Computed values

Zn(acac) adsorbed on Rh(111), acac: acetylacetonate by rev-vdW-DF2 -> nearest surface Rh distance from adsorbate Zn 2.53 angstrom, nearest surface Rh distance from adsorbate C 2.18 angstrom, nearest surface Rh distance from adsorbate O 2.10 angstrom, maximum C-C bond length within the adsorbate 1.52 angstrom, max. Zn-O bond length (adsorbate) 2.25 angstrom, max. C-O bond length (adsorbate) 1.37 angstrom